Computed values

Tl2CeUS4 (#10) was studied in r2SCAN+rVV10, where its magnetic moment per atom equals 0.0 μB/atom.